compound; case; functional; remark; electron barrier shift (positive for an increase in effective work function) [eV]
Si replacing Ti in the TiN(001) / a-HfO2 / TiN(001) stack with 5.2 O atoms per nm² in excess; 0.9 Å from the electrode's outer plane at interface 1, at a site bonded to 5 N + 1 O, 8.6×10¹³ per cm²; LAK; "one site in one model; the defect moves or rebonds away from this site; includes another atom's leaving its site; only its sign was checked against measurements"; -0.40